We ran rev-vdW-DF2 on CH3C(O)CHCCH2* dissociation to CH3C(O)CHCCH* + H* at the (321) surface of molybdenum (remark: this method missed its lab check) and found that its barrier height from the adsorbed reactant to the transition state is 0.42 eV and its apparent activation energy relative to the gas-phase reactant is -4.24 eV.